Computed values

Compound	Space group	Case	Theory	Result
Ta2NbC3	Immm	(010) surface, 4.5 Å film	r2SCAN meta-GGA	density of states within about 0.2 eV of the Fermi level 0.352 states/eV per atom
eta-AuSn4	Ccce	(001) surface, 10.0 Å film	DFT (PBEsol)	surface energy 0.69 J/m2